DFT results

Within DFT-r2SCAN, HfMg2Ni3 (P-3m1) is found to have an E_f of -0.24 eV atom⁻¹. CuKTe (P4/nmm) was studied in r2SCAN+rVV10, where its E_f equals -0.62 eV atom⁻¹. B4Li2O7 (Imm2) was studied in DFT-r2SCAN, where its E_f equals -2.52 eV atom⁻¹. Experiment gives B4Li2O7 (I41cd) a formation enthalpy of -3363.9 kJ/mol. Within DFT-r2SCAN, NaCuC2 (P4/mmm) is found to have an E_f of 0.28 eV atom⁻¹. Pb2HfO4 (I4/mmm) was studied in DFT-HSE06, where its E_f equals -2.00 eV atom⁻¹. LaLiO6Tc2 (R32) was studied in DFT-r2SCAN, where its E_f equals -2.29 eV atom⁻¹. CoCrO5V (C2/c) was studied in PBE+U, where its E_f equals -2.09 eV atom⁻¹. GaPrZn (P-6m2) was studied in DFT-r2SCAN, where its E_f equals -0.62 eV atom⁻¹. Be11Cu6Zr2 (R3m) was studied in DFT-r2SCAN, where its E_f equals -0.18 eV atom⁻¹. Within r2SCAN+rVV10, CuK2LiTe2 (P-6m2) is found to have an E_f of -0.93 eV atom⁻¹. GeAs (Fm-3m) was studied in r2SCAN+D4, where its E_f equals 0.13 eV atom⁻¹. Within r2SCAN+U, Co3H2O10P2 (P-1) is found to have an E_f of -1.75 eV atom⁻¹.